Relaxed structures from a DFT study of interstitial H in amorphous In-Ge oxide (In:Ge = 5:1)

They can include metastable forms and reference structures, such as a clean host or a free molecule. Learned potentials proposed many of the starting structures, and made any amorphous part.

A periodic cell (Ge10HIn50O95, charge +1), relaxed in r2SCAN:
156
Lattice="12.7731 0 0 0 12.7731 0 0 0 12.7731" pbc="T T T"
O 1.631 6.576 0.018
O 12.382 8.966 0.015
In 1.19 0.545 0.107
In 4.188 1.968 0.082
O 4.192 4.184 0.297
O 4.662 6.652 0.419
O 3.164 9.416 0.411
O 6.093 1.054 0.483
O 0.574 4.043 0.528
In 9.269 5.046 0.622
O 6.084 8.938 0.64
O 12.093 1.098 0.846
O 11.018 6.247 0.818
O 0.873 11.287 0.794
O 10.126 3.215 0.934
Ge 4.432 8.305 0.863
O 7.38 3.846 1.049
In 9.136 11.158 1.087
In 8.502 1.956 1.356
In 0.316 5.957 1.497
O 9.467 8.984 1.501
In 7.764 7.747 1.716
In 2.852 11.284 1.688
In 12.003 3.079 1.764
O 9.584 0.271 1.905
In 0.125 9.778 2.034
O 7.317 11.203 2.103
O 4.124 2.336 2.201
O 1.87 0.583 2.278
In 6.191 0.184 2.387
In 3.705 4.562 2.402
O 11.178 10.89 2.365
O 8.501 5.932 2.519
O 0.653 7.839 2.487
O 4.032 8.187 2.603
O 4.449 11.855 2.795
In 11.421 0.158 2.914
O 2.296 6.035 2.864
O 12.152 4.896 3.139
O 5.453 5.476 3.107
Ge 2.763 1.757 3.192
O 7.277 1.867 3.173
In 7.242 4.2 3.198
Ge 2.303 7.848 3.186
O 1.966 9.879 3.229
O 11.994 2.054 3.538
O 2.112 3.392 3.467
O 7.014 8.357 3.492
O 9.313 3.704 3.663
In 10.324 9.444 3.69
In 10.139 5.601 3.844
In 7.086 10.395 4.024
In 5.282 7.42 4.197
O 10.671 7.502 4.181
O 9.044 10.678 4.64
O 6.415 12.41 4.588
O 3.47 1.204 4.703
O 12.196 9.495 4.693
In 0.728 4.429 4.767
O 0.037 12.338 4.826
In 10.465 2.611 4.941
O 2.995 7.761 4.883
In 4.394 11.989 4.882
O 10.276 0.514 4.965
O 5.18 9.696 5.014
O 6.625 3.633 5.109
In 1.077 10.524 5.234
In 7.249 1.494 5.424
O 0.651 6.465 5.575
O 9.233 5.849 5.81
O 6.367 6.521 5.756
O 11.781 3.868 5.935
O 2.845 11.201 5.89
In 11.731 7.844 5.991
Ge 11.582 12.737 6.003
O 4.234 4.585 6.178
Ge 5.945 4.848 6.183
Ge 1.985 7.37 6.312
In 3.752 2.503 6.382
O 7.385 9.496 6.41
O 8.921 2.635 6.513
O 1.793 3.553 6.484
In 8.199 7.516 6.587
Ge 5.659 9.694 6.73
O 5.559 1.417 6.756
O 1.058 8.822 6.805
O 9.95 8.759 6.776
In 9.06 10.835 6.781
O 8.106 0.027 7.122
H 1.724 0.979 7.1
O 11.048 11.487 7.095
O 11.922 1.156 7.313
O 5.226 11.322 7.281
In 8.927 4.649 7.427
O 2.61 1.033 7.479
In 12.754 3.127 7.638
O 6.772 4.545 7.717
O 2.88 6.808 7.658
O 5.31 8.329 7.694
In 3.067 11.731 7.883
O 11.54 7.221 8.116
O 0.957 11.508 8.062
In 2.648 4.828 8.157
O 0.549 5.145 8.223
In 6.278 0.149 8.268
In 9.188 1.528 8.283
O 4.005 3.246 8.52
O 8.604 6.573 8.469
O 10.251 3.601 8.751
O 8.882 10.243 8.832
In 1.015 9.563 8.904
In 10.269 8.709 8.97
O 3.143 9.961 9.027
In 12.043 12.322 8.959
Ge 12.607 6.37 9.203
O 7.341 2.032 9.273
O 0.934 2.48 9.378
In 5.904 3.593 9.414
In 4.596 8.516 9.573
O 3.835 12.745 9.606
O 10.165 0.337 9.684
O 11.777 10.169 9.675
In 2.946 1.869 9.75
O 0.707 7.691 9.932
O 6.964 12.213 10.09
O 2.382 4.63 10.336
Ge 10.572 4.155 10.415
In 8.902 11.46 10.45
O 11.889 5.376 10.501
In 7.977 6.587 10.483
O 6.595 8.196 10.559
O 6.244 5.207 10.683
O 9.715 7.881 10.82
O 5.066 2.259 10.918
O 3.426 7.566 10.901
O 5.078 10.166 11.047
O 1.488 10.25 10.996
In 3.351 11.258 11.018
O 12.664 0.023 11.058
O 11.454 2.861 11.171
In 0.751 3.588 11.239
O 9.167 4.805 11.175
In 6.851 1.133 11.276
Ge 6.524 9.501 11.732
In 12.33 10.804 11.722
O 2.245 2.071 11.832
In 3.256 5.702 11.82
In 1.632 8.345 11.817
In 10.797 0.957 11.893
O 8.727 1.211 12.127
O 7.966 10.382 12.054
O 10.34 11.516 12.1
O 7.795 6.557 12.739
In 10.551 7.999 12.66
O 3.26 12.511 12.706
In 6.128 5.119 12.761

A periodic cell (Ge10HIn50O95, charge +1), relaxed in HSE06:
156
Lattice="12.7731 0 0 0 12.7731 0 0 0 12.7731" pbc="T T T"
O 1.618 6.599 0.023
In 1.189 0.546 0.1
In 4.182 1.996 0.076
O 4.198 4.21 0.296
O 4.672 6.672 0.404
O 3.168 9.408 0.427
O 6.056 1.044 0.469
O 0.546 4.061 0.519
In 9.273 5.058 0.625
O 6.085 8.943 0.636
O 12.096 1.112 0.811
O 11.014 6.265 0.815
O 0.873 11.297 0.788
Ge 4.441 8.312 0.876
O 10.119 3.235 0.964
O 7.384 3.857 1.046
In 9.133 11.145 1.073
In 8.533 1.952 1.352
In 0.307 5.966 1.501
O 9.469 8.998 1.474
In 7.791 7.754 1.72
In 2.851 11.297 1.672
In 12.002 3.081 1.753
O 9.604 0.246 1.88
In 0.144 9.77 1.985
O 7.333 11.219 2.112
O 4.095 2.372 2.185
O 1.88 0.604 2.265
In 6.198 0.184 2.368
In 3.707 4.568 2.408
O 11.218 10.868 2.412
O 8.514 5.938 2.521
O 0.649 7.845 2.497
O 4.037 8.178 2.609
O 2.305 6.047 2.821
O 4.446 11.869 2.775
In 11.42 0.149 2.908
O 7.301 1.854 3.14
O 12.153 4.902 3.145
O 5.458 5.459 3.108
Ge 2.758 1.775 3.188
In 7.263 4.195 3.178
Ge 2.306 7.848 3.177
O 1.957 9.874 3.216
O 11.971 2.041 3.503
O 2.104 3.401 3.48
O 6.982 8.37 3.458
O 9.322 3.728 3.693
In 10.368 9.469 3.751
In 10.136 5.618 3.858
In 7.078 10.401 4.012
In 5.3 7.388 4.178
O 10.659 7.516 4.206
O 6.401 12.431 4.573
O 3.479 1.217 4.686
O 9.014 10.634 4.671
In 0.72 4.427 4.775
O 12.187 9.488 4.806
O 0.045 12.306 4.827
In 10.467 2.602 4.931
O 2.984 7.743 4.868
In 4.386 11.995 4.853
O 10.313 0.514 4.963
O 5.215 9.735 5.021
O 6.676 3.632 5.086
In 1.097 10.503 5.23
In 7.236 1.499 5.42
O 0.642 6.456 5.585
O 9.253 5.853 5.842
O 6.365 6.506 5.752
O 11.807 3.81 5.931
O 2.853 11.214 5.88
In 11.718 7.822 6.023
Ge 11.607 12.726 6.003
O 4.26 4.531 6.115
Ge 5.952 4.825 6.152
Ge 1.992 7.347 6.304
In 3.75 2.498 6.386
O 8.926 2.61 6.512
O 1.802 3.559 6.492
O 7.381 9.467 6.487
In 8.202 7.502 6.629
Ge 5.657 9.706 6.74
O 5.569 1.43 6.762
O 9.94 8.747 6.817
O 1.114 8.805 6.823
In 9.051 10.822 6.804
O 8.101 0.019 7.128
H 1.734 0.967 7.088
O 11.025 11.507 7.097
O 12.001 1.123 7.306
O 5.225 11.323 7.311
In 8.898 4.628 7.423
O 2.618 1.023 7.462
In 0.019 3.093 7.623
O 2.893 6.735 7.615
O 6.756 4.512 7.691
O 5.231 8.357 7.686
In 3.061 11.726 7.879
O 11.54 7.233 8.132
O 0.958 11.488 8.067
In 2.608 4.807 8.199
O 0.521 5.13 8.227
In 6.285 0.149 8.254
In 9.151 1.528 8.296
O 3.991 3.261 8.536
O 8.561 6.528 8.482
O 10.184 3.596 8.774
In 1.034 9.555 8.902
O 8.913 10.263 8.856
In 12.036 12.3 8.944
In 10.289 8.733 8.991
O 3.144 9.977 9.049
Ge 12.6 6.365 9.204
O 7.322 2.04 9.278
O 0.965 2.507 9.378
In 5.897 3.603 9.411
In 4.599 8.532 9.585
O 3.786 12.744 9.61
O 10.161 0.341 9.668
O 11.799 10.162 9.669
In 2.95 1.867 9.759
O 0.717 7.679 9.916
O 6.964 12.246 10.085
Ge 10.558 4.158 10.413
O 2.352 4.661 10.368
O 11.865 5.379 10.484
In 7.978 6.592 10.494
In 8.887 11.483 10.455
O 6.598 8.207 10.567
O 6.27 5.192 10.691
O 9.714 7.889 10.819
O 5.062 2.266 10.918
O 3.426 7.561 10.889
O 12.653 0.013 11.039
O 1.488 10.238 11.004
In 3.343 11.256 11.012
O 5.072 10.169 11.056
O 11.449 2.866 11.159
In 0.745 3.586 11.244
O 9.182 4.826 11.2
In 6.843 1.148 11.281
Ge 6.517 9.507 11.738
In 12.332 10.807 11.704
O 2.244 2.076 11.837
In 3.241 5.719 11.842
In 1.643 8.34 11.796
In 10.8 0.952 11.868
O 7.941 10.414 12.048
O 8.726 1.225 12.125
O 10.337 11.515 12.087
In 10.553 8.003 12.653
O 3.234 12.501 12.691
In 6.131 5.131 12.76
O 7.793 6.564 12.752
O 12.371 8.98 12.769

A periodic cell (Ge10In50O95), relaxed in r2SCAN:
155
Lattice="12.7731 0 0 0 12.7731 0 0 0 12.7731" pbc="T T T"
O 12.418 8.957 0.02
In 1.226 0.548 0.089
In 4.214 1.969 0.052
O 1.686 6.595 0.058
O 4.199 4.195 0.288
O 4.706 6.673 0.331
O 3.214 9.406 0.357
O 6.127 1.045 0.492
O 0.593 4.055 0.524
In 9.277 5.053 0.628
O 6.117 8.948 0.639
O 12.123 1.104 0.811
O 11.035 6.245 0.839
Ge 4.467 8.3 0.85
O 0.874 11.292 0.769
O 10.127 3.22 0.945
O 7.395 3.847 1.046
In 9.16 11.146 1.091
In 8.516 1.943 1.345
In 0.346 5.967 1.517
O 9.497 8.996 1.502
In 2.873 11.253 1.65
In 12.015 3.086 1.741
In 7.787 7.776 1.716
O 9.616 0.26 1.886
In 0.167 9.78 2.059
O 7.346 11.208 2.114
O 4.137 2.327 2.178
O 1.88 0.576 2.269
In 6.202 0.188 2.398
In 3.701 4.56 2.39
O 11.223 10.892 2.401
O 8.504 5.958 2.514
O 0.608 7.82 2.548
O 4.082 8.144 2.577
O 2.312 6.057 2.849
O 4.469 11.832 2.755
In 11.445 0.17 2.898
O 12.164 4.893 3.142
O 5.463 5.465 3.081
O 2.05 9.812 3.091
Ge 2.786 1.744 3.184
O 7.313 1.864 3.17
In 7.254 4.203 3.187
Ge 2.311 7.901 3.163
O 2.12 3.381 3.44
O 11.976 2.064 3.514
O 7.03 8.359 3.504
O 9.326 3.755 3.644
In 10.156 5.647 3.812
In 10.386 9.497 3.769
In 7.096 10.403 4.03
In 5.295 7.397 4.187
O 10.72 7.536 4.166
O 6.386 12.412 4.588
O 3.497 1.175 4.686
O 9.048 10.701 4.665
In 0.756 4.434 4.755
O 12.255 9.522 4.783
In 4.346 11.923 4.83
O 10.16 0.582 4.933
In 10.462 2.669 4.924
O 3.016 7.767 4.86
O 12.706 12.421 4.877
O 5.182 9.71 5
O 6.68 3.636 5.1
In 7.272 1.485 5.431
O 0.67 6.462 5.557
O 6.374 6.496 5.75
In 0.866 10.694 5.7
O 9.299 5.874 5.816
O 11.852 3.807 5.941
O 2.824 11.148 5.89
Ge 11.431 0.045 6.003
In 11.745 7.806 6.006
O 4.257 4.518 6.173
Ge 5.953 4.811 6.181
Ge 2.009 7.37 6.282
In 3.715 2.413 6.449
O 1.842 3.589 6.448
O 7.374 9.491 6.405
O 8.932 2.656 6.505
In 8.194 7.511 6.583
Ge 5.645 9.722 6.721
O 5.625 1.48 6.795
O 9.956 8.748 6.772
In 9.031 10.815 6.813
O 1.044 8.755 6.876
O 11.025 11.478 7.048
O 8.133 0.02 7.142
O 5.236 11.352 7.261
O 11.707 1.186 7.375
In 8.939 4.659 7.421
O 2.597 1.099 7.607
In 0.126 2.999 7.578
O 2.926 6.813 7.616
O 6.797 4.559 7.717
O 5.308 8.351 7.681
In 3.055 11.869 7.85
O 0.896 11.407 7.885
In 2.678 4.851 8.146
O 11.54 7.172 8.113
O 0.571 5.115 8.185
In 6.288 0.166 8.283
In 9.245 1.54 8.275
O 8.618 6.597 8.472
O 4.026 3.317 8.59
O 10.182 3.597 8.784
In 1.072 9.524 8.928
O 8.904 10.207 8.852
In 12.033 12.273 8.925
In 10.287 8.666 8.969
O 3.159 10.04 8.988
Ge 12.636 6.324 9.184
O 7.386 2.023 9.273
O 0.885 2.47 9.414
In 5.945 3.587 9.414
In 2.913 1.82 9.641
In 4.599 8.553 9.555
O 3.935 12.738 9.648
O 10.174 0.301 9.695
O 11.814 10.151 9.653
O 0.692 7.663 9.941
O 6.987 12.2 10.096
O 2.313 4.707 10.328
Ge 10.571 4.144 10.422
O 11.895 5.355 10.487
In 7.996 6.588 10.492
O 6.616 8.197 10.543
In 8.917 11.447 10.454
O 6.278 5.214 10.677
O 3.404 7.565 10.828
O 9.739 7.879 10.836
O 5.158 2.291 10.953
O 1.516 10.239 10.983
O 5.104 10.155 11.04
In 3.386 11.259 11.002
O 12.696 12.766 11.004
O 11.449 2.858 11.195
In 0.76 3.587 11.236
O 9.186 4.821 11.2
In 6.889 1.129 11.275
Ge 6.55 9.492 11.723
In 12.36 10.793 11.722
O 2.278 2.064 11.788
In 3.272 5.71 11.794
In 1.647 8.333 11.816
In 10.827 0.932 11.86
O 8.762 1.195 12.126
O 7.989 10.375 12.057
O 10.372 11.494 12.103
In 6.144 5.112 12.749
O 7.807 6.57 12.744
In 10.581 7.998 12.677
O 3.281 12.502 12.699

A periodic cell (Ge10In50O95), relaxed in HSE06:
155
Lattice="12.7731 0 0 0 12.7731 0 0 0 12.7731" pbc="T T T"
In 4.205 2 0.041
In 1.226 0.546 0.092
O 1.675 6.618 0.065
O 4.204 4.221 0.287
O 4.72 6.691 0.307
O 3.229 9.399 0.357
O 6.074 1.031 0.472
O 0.57 4.069 0.521
In 9.284 5.061 0.627
O 6.123 8.95 0.626
O 12.127 1.117 0.779
O 11.034 6.256 0.828
O 0.858 11.299 0.764
Ge 4.481 8.304 0.855
O 10.131 3.237 0.972
O 7.406 3.855 1.035
In 9.152 11.127 1.071
In 8.562 1.934 1.351
O 9.488 9.005 1.425
In 0.337 5.971 1.52
In 2.869 11.253 1.64
In 12.02 3.084 1.738
In 7.816 7.782 1.712
O 9.647 0.223 1.863
In 0.176 9.752 2
O 7.356 11.227 2.117
O 4.098 2.359 2.159
O 1.876 0.593 2.263
In 6.202 0.191 2.371
In 3.7 4.558 2.394
O 8.521 5.966 2.514
O 11.263 10.854 2.468
O 0.6 7.815 2.564
O 4.092 8.127 2.574
O 4.459 11.855 2.74
O 2.325 6.066 2.812
In 11.453 0.149 2.894
O 2.05 9.791 3.038
O 7.339 1.852 3.126
O 5.471 5.436 3.07
Ge 2.772 1.759 3.179
In 7.28 4.193 3.16
O 12.164 4.899 3.152
Ge 2.315 7.896 3.151
O 11.957 2.041 3.484
O 2.107 3.389 3.453
O 6.995 8.372 3.464
O 9.343 3.779 3.665
In 10.157 5.669 3.825
In 10.449 9.541 3.888
In 7.085 10.412 4.008
In 5.318 7.346 4.15
O 10.703 7.558 4.203
O 6.379 12.442 4.565
O 3.493 1.188 4.67
O 9.009 10.665 4.705
In 0.751 4.433 4.771
O 3.01 7.755 4.842
In 4.345 11.943 4.807
O 10.187 0.582 4.935
In 10.465 2.66 4.91
O 12.26 9.502 4.924
O 12.702 12.383 4.893
O 5.22 9.778 5.006
O 6.737 3.631 5.071
In 7.262 1.489 5.423
O 0.669 6.456 5.574
O 6.37 6.476 5.737
O 9.313 5.874 5.841
In 0.888 10.693 5.753
O 11.873 3.754 5.931
O 2.838 11.182 5.892
Ge 11.441 0.038 6.011
In 11.738 7.771 6.049
O 4.282 4.448 6.08
Ge 5.958 4.782 6.141
Ge 2.027 7.35 6.277
In 3.715 2.413 6.442
O 8.941 2.634 6.504
O 1.843 3.595 6.466
O 7.368 9.454 6.488
In 8.2 7.494 6.62
Ge 5.643 9.739 6.729
O 5.631 1.483 6.79
O 9.946 8.739 6.811
In 9.008 10.807 6.843
O 1.117 8.738 6.911
O 8.13 0.018 7.149
O 10.992 11.494 7.06
O 5.246 11.356 7.304
O 11.762 1.16 7.376
In 8.909 4.636 7.413
O 2.631 1.099 7.608
In 0.145 2.972 7.569
O 2.955 6.726 7.563
O 6.776 4.522 7.683
O 5.209 8.382 7.659
O 0.898 11.398 7.892
In 3.067 11.871 7.861
O 11.537 7.189 8.137
In 2.624 4.83 8.196
O 0.536 5.111 8.195
In 6.301 0.179 8.271
In 9.213 1.545 8.287
O 8.572 6.541 8.475
O 4.014 3.341 8.601
O 10.137 3.597 8.797
In 1.091 9.522 8.935
O 8.93 10.232 8.88
In 12.017 12.257 8.918
In 10.31 8.704 8.987
O 3.156 10.057 9.014
Ge 12.623 6.325 9.195
O 7.372 2.041 9.275
O 0.917 2.504 9.408
In 5.936 3.603 9.409
In 2.916 1.822 9.636
In 4.601 8.566 9.56
O 11.836 10.151 9.649
O 10.163 0.312 9.684
O 3.881 12.739 9.674
O 0.696 7.658 9.934
O 6.985 12.246 10.091
Ge 10.561 4.147 10.418
O 2.284 4.73 10.365
O 11.873 5.359 10.48
In 7.998 6.589 10.495
O 6.622 8.206 10.54
In 8.898 11.481 10.46
O 6.304 5.203 10.681
O 3.402 7.558 10.809
O 9.742 7.878 10.819
O 5.16 2.309 10.951
O 1.514 10.229 10.994
O 5.102 10.155 11.036
In 3.38 11.251 11.011
O 12.679 12.759 10.98
O 11.445 2.86 11.178
In 0.755 3.579 11.245
O 9.199 4.832 11.216
In 6.882 1.154 11.284
Ge 6.546 9.495 11.719
In 12.36 10.8 11.709
In 10.829 0.93 11.842
O 2.274 2.061 11.795
In 3.258 5.727 11.817
In 1.658 8.329 11.798
O 7.958 10.415 12.043
O 8.759 1.205 12.133
O 10.368 11.496 12.089
In 6.151 5.12 12.745
In 10.582 7.992 12.654
O 3.248 12.482 12.696
O 7.81 6.57 12.751
O 12.406 8.964 12.768

A periodic cell (Ge10HIn50O95, charge +1), relaxed in r2SCAN:
156
Lattice="12.7731 0 0 0 12.7731 0 0 0 12.7731" pbc="T T T"
O 1.649 6.561 0.009
O 12.416 8.965 0.029
In 1.214 0.545 0.113
In 4.21 1.975 0.081
O 4.212 4.189 0.289
O 4.69 6.665 0.363
O 3.21 9.408 0.361
O 6.125 1.073 0.479
O 0.584 4.053 0.526
In 9.28 5.055 0.62
O 6.115 8.947 0.626
O 12.109 1.103 0.824
O 11.033 6.246 0.84
O 0.881 11.292 0.781
O 10.13 3.216 0.912
Ge 4.468 8.304 0.855
O 7.397 3.853 1.041
In 9.154 11.155 1.083
In 8.51 1.952 1.329
In 0.349 5.968 1.518
O 9.497 9.004 1.498
In 12.004 3.092 1.745
In 7.789 7.778 1.708
In 2.871 11.256 1.665
O 9.602 0.271 1.885
In 0.163 9.789 2.073
O 7.337 11.214 2.102
O 4.14 2.342 2.196
O 1.876 0.591 2.277
In 6.207 0.195 2.386
In 3.712 4.579 2.391
O 11.219 10.907 2.404
O 8.508 5.961 2.507
O 0.622 7.83 2.535
O 4.084 8.178 2.585
O 2.324 6.075 2.825
O 4.468 11.858 2.755
In 11.434 0.182 2.896
O 12.167 4.894 3.145
O 5.472 5.479 3.087
O 2.042 9.83 3.126
Ge 2.779 1.761 3.185
O 7.309 1.87 3.164
In 7.256 4.212 3.183
Ge 2.317 7.91 3.17
O 11.989 2.071 3.522
O 2.135 3.402 3.468
O 7.036 8.369 3.495
O 9.327 3.75 3.63
In 10.159 5.647 3.808
In 10.377 9.49 3.75
In 7.102 10.41 4.02
In 5.302 7.414 4.181
O 10.72 7.535 4.171
O 6.396 12.417 4.585
O 3.482 1.189 4.693
O 9.052 10.703 4.658
In 0.744 4.418 4.77
O 12.25 9.526 4.768
In 4.361 11.94 4.827
O 10.202 0.575 4.938
In 10.46 2.669 4.915
O 3.021 7.762 4.869
O 0.002 12.442 4.909
O 5.198 9.725 5.006
O 6.652 3.638 5.093
In 7.279 1.493 5.406
O 0.677 6.447 5.573
O 6.387 6.518 5.743
In 0.901 10.665 5.654
O 9.285 5.868 5.803
O 11.81 3.856 5.941
O 2.847 11.153 5.887
Ge 11.477 0.049 6.01
In 11.756 7.812 6.001
O 4.254 4.571 6.161
Ge 5.963 4.843 6.17
Ge 2.019 7.356 6.293
In 3.783 2.489 6.374
O 7.392 9.491 6.417
O 8.934 2.662 6.504
O 1.809 3.531 6.487
In 8.214 7.516 6.575
Ge 5.666 9.707 6.725
O 5.611 1.451 6.765
O 9.971 8.757 6.774
In 9.056 10.82 6.799
O 1.054 8.754 6.871
H 1.779 0.957 6.968
O 8.156 0.035 7.114
O 11.043 11.497 7.06
O 5.251 11.331 7.302
O 2.62 1.007 7.438
O 11.777 1.196 7.375
In 8.945 4.664 7.419
In 12.769 3.118 7.648
O 2.915 6.785 7.636
O 6.789 4.557 7.707
O 5.295 8.338 7.671
O 0.927 11.425 7.887
In 3.108 11.729 7.874
In 2.669 4.815 8.144
O 11.534 7.184 8.121
In 6.339 0.167 8.243
O 0.57 5.134 8.229
In 9.254 1.546 8.269
O 4.026 3.231 8.505
O 8.617 6.587 8.465
O 10.262 3.614 8.751
O 8.906 10.233 8.845
In 1.047 9.523 8.931
In 12.044 12.277 8.938
In 10.28 8.686 8.972
O 3.148 9.967 9.018
Ge 12.614 6.352 9.208
O 7.384 2.035 9.267
O 0.944 2.462 9.381
In 5.93 3.585 9.396
In 4.609 8.511 9.559
O 3.77 12.743 9.619
O 10.175 0.314 9.686
O 11.814 10.16 9.652
In 2.959 1.891 9.768
O 0.695 7.67 9.954
O 6.964 12.213 10.078
O 2.415 4.588 10.328
Ge 10.582 4.146 10.42
O 11.909 5.355 10.51
In 7.996 6.586 10.485
O 6.614 8.194 10.541
In 8.907 11.468 10.451
O 6.266 5.198 10.671
O 3.408 7.547 10.844
O 9.744 7.873 10.831
O 5.077 2.251 10.904
O 12.69 0 11.016
O 1.503 10.238 10.989
O 5.098 10.162 11.019
In 3.366 11.248 11.031
O 11.466 2.845 11.16
In 0.759 3.587 11.242
O 9.181 4.805 11.176
In 6.869 1.137 11.262
Ge 6.542 9.5 11.713
In 12.354 10.797 11.732
O 2.259 2.077 11.847
In 3.273 5.697 11.797
In 1.649 8.335 11.828
In 10.819 0.938 11.869
O 7.977 10.391 12.045
O 8.746 1.189 12.109
O 10.365 11.502 12.098
O 7.81 6.568 12.731
In 10.585 8 12.675
O 3.283 12.509 12.709
In 6.146 5.126 12.752

A periodic cell (Ge10HIn50O95, charge +1), relaxed in HSE06:
156
Lattice="12.7731 0 0 0 12.7731 0 0 0 12.7731" pbc="T T T"
O 1.647 6.585 0.023
O 12.408 8.973 0.005
In 1.214 0.547 0.115
In 4.205 2.011 0.08
O 4.219 4.216 0.292
O 4.71 6.684 0.33
O 3.228 9.394 0.358
O 6.08 1.065 0.464
O 0.558 4.07 0.52
In 9.287 5.065 0.623
O 6.123 8.951 0.617
O 12.11 1.115 0.792
O 11.033 6.26 0.828
O 0.868 11.302 0.771
O 10.128 3.235 0.948
Ge 4.485 8.304 0.861
O 7.405 3.861 1.035
In 9.142 11.137 1.062
In 8.546 1.945 1.331
O 9.493 9.018 1.431
In 0.34 5.976 1.521
In 2.875 11.25 1.635
In 12.008 3.093 1.739
In 7.821 7.786 1.706
O 9.624 0.236 1.857
In 0.177 9.766 2.014
O 7.347 11.233 2.108
O 4.111 2.377 2.186
O 1.88 0.614 2.26
In 6.207 0.198 2.366
In 3.713 4.582 2.399
O 8.525 5.97 2.507
O 11.267 10.876 2.472
O 0.609 7.825 2.555
O 4.097 8.152 2.583
O 4.456 11.878 2.731
O 2.334 6.085 2.788
In 11.434 0.168 2.883
O 7.335 1.856 3.129
O 5.48 5.455 3.081
O 2.053 9.805 3.054
Ge 2.768 1.778 3.181
In 7.281 4.207 3.16
O 12.165 4.901 3.153
Ge 2.32 7.907 3.155
O 11.965 2.051 3.49
O 2.121 3.411 3.477
O 7.008 8.385 3.457
O 9.339 3.779 3.66
In 10.159 5.67 3.822
In 10.439 9.536 3.861
In 7.094 10.42 4.004
In 5.327 7.374 4.151
O 10.701 7.56 4.206
O 6.377 12.442 4.565
O 3.478 1.199 4.677
O 9.018 10.671 4.699
In 0.739 4.421 4.78
O 3.007 7.753 4.85
In 4.346 11.945 4.793
O 10.229 0.578 4.94
In 10.462 2.663 4.905
O 12.255 9.508 4.906
O 0.008 12.416 4.938
O 5.234 9.778 5.012
O 6.706 3.635 5.067
In 7.263 1.498 5.399
O 0.671 6.44 5.59
O 6.388 6.501 5.733
In 0.902 10.668 5.735
O 9.309 5.873 5.836
O 11.838 3.796 5.936
O 2.854 11.167 5.884
Ge 11.486 0.05 6.021
In 11.744 7.778 6.043
O 4.28 4.513 6.084
Ge 5.97 4.819 6.134
Ge 2.031 7.339 6.285
In 3.781 2.482 6.377
O 8.939 2.64 6.505
O 1.819 3.539 6.496
O 7.387 9.458 6.497
In 8.221 7.502 6.617
Ge 5.664 9.722 6.732
O 5.617 1.463 6.767
O 9.963 8.748 6.816
In 9.037 10.812 6.831
H 1.806 0.922 6.899
O 1.115 8.733 6.911
O 8.147 0.032 7.123
O 11.013 11.516 7.071
O 5.257 11.332 7.339
O 2.619 0.994 7.406
O 11.834 1.172 7.382
In 8.915 4.642 7.413
In 0.038 3.081 7.633
O 2.94 6.708 7.584
O 6.77 4.523 7.677
O 5.204 8.369 7.654
O 0.928 11.405 7.893
In 3.115 11.73 7.872
O 11.53 7.192 8.142
In 6.34 0.174 8.234
In 2.629 4.796 8.185
O 0.542 5.119 8.236
In 9.215 1.552 8.284
O 4.011 3.245 8.517
O 8.571 6.535 8.473
O 10.197 3.607 8.773
In 1.068 9.514 8.943
O 8.934 10.254 8.874
In 12.029 12.263 8.93
In 10.305 8.718 8.992
O 3.15 9.992 9.044
Ge 12.606 6.344 9.213
O 7.363 2.049 9.275
O 0.976 2.489 9.386
In 5.921 3.598 9.39
In 4.613 8.527 9.567
O 11.838 10.157 9.648
O 3.723 12.752 9.62
O 10.162 0.324 9.674
In 2.967 1.898 9.789
O 0.697 7.658 9.948
O 6.961 12.253 10.075
Ge 10.568 4.144 10.419
O 2.389 4.613 10.361
O 11.891 5.348 10.497
In 7.999 6.588 10.492
O 6.618 8.204 10.544
In 8.888 11.498 10.456
O 6.293 5.182 10.677
O 3.403 7.537 10.817
O 9.747 7.875 10.818
O 5.069 2.264 10.905
O 1.505 10.227 10.999
O 5.095 10.165 11.019
In 3.362 11.248 11.018
O 12.674 12.765 10.991
O 11.459 2.847 11.153
In 0.751 3.585 11.249
O 9.196 4.822 11.2
In 6.858 1.156 11.27
Ge 6.537 9.507 11.713
In 12.356 10.804 11.718
In 10.82 0.933 11.849
In 3.262 5.715 11.817
In 1.663 8.33 11.811
O 2.257 2.081 11.86
O 7.947 10.431 12.034
O 8.742 1.204 12.112
O 10.361 11.503 12.084
In 6.155 5.133 12.747
O 7.812 6.57 12.741
In 10.588 7.999 12.656
O 3.253 12.49 12.689
